{"compound": "pristine wurtzite ZnO(10-10)", "system": "O atom (in C9H21O3Ti; bonded to C and Ti) of the adsorbed product of the step Ti(OiPr)4 → Ti(OiPr)3* + OiPr*, adsorption density 0.75 nm⁻²", "method": "HSE06 ΔSCF on r²SCAN+rVV10 geometries", "remark": "its lab check passed, but had no case like this; the product may have lower forms", "binding energy E_b of the oxygen 1s level with respect to the vacuum level of the surface without adsorbates (calibrated to one measured line) [eV]": 537.15, "oxygen 1s core-electron binding energy shift (ΔCEBE) from the same level in the substrate [eV]": 1.77}
{"compound": "H-covered Ge(111) with one adatom bound to each topmost Ge", "system": "etch step (*Ge)SiH2(OH) + HCl(g) → *GeH + SiH2Cl(OH)(g) (HCl breaking the last Si-Ge back bond), 1.25 nm² surface cell", "method": "transition-state theory on HSE06-D3(BJ)//r²SCAN+rVV10 with a CCSD(T) cluster correction", "remark": "r2SCAN+rVV10 missed its lab check on barriers", "log10 of the forward rate per vacant site (s⁻¹) from the gas at a reactant partial pressure of 1 Torr and 25 °C": -20.0, "log10 of the forward rate per vacant site (s⁻¹) from the gas at a reactant partial pressure of 1 Torr and 250 °C": -10.4, "log10 of the forward rate per vacant site (s⁻¹) from the gas at a reactant partial pressure of 1 Torr and 600 °C": -5.2, "log₁₀ of the surface reaction rate constant k (s⁻¹) from the adsorbed state at 25 °C": -14.3, "log₁₀ of the surface reaction rate constant k (s⁻¹) from the adsorbed state at 250 °C": -3.0}